ZnPt2CaSi (P4/nmm, no. 129) by r2SCAN meta-GGA -> calculated energy gap including spin-orbit interaction 0.00 eV
Sn4Cu4Dy3 (Immm, no. 71) by r2SCAN meta-GGA (remark: 4f levels left out) -> calculated energy gap including spin-orbit interaction 0.00 eV
NiY6Sb2 (P-62m, no. 189) by r2SCAN+rVV10 -> calculated energy gap including spin-orbit interaction 0.00 eV
Zr6Bi2P (P-62m) by r2SCAN meta-GGA -> calculated energy gap including spin-orbit interaction 0.00 eV
Au4PdSc (C2/m, no. 12) by r2SCAN meta-GGA -> calculated energy gap including spin-orbit interaction 0.00 eV
AgLuCsTe3 (Cmcm, no. 63) by r2SCAN+rVV10 -> calculated energy gap including spin-orbit interaction 0.00 eV
ScHf2Zr7 (Immm) by r2SCAN meta-GGA -> calculated energy gap including spin-orbit interaction 0.00 eV
SnAuGd (P6_3mc, no. 186) by r2SCAN meta-GGA -> calculated energy gap including spin-orbit interaction 0.00 eV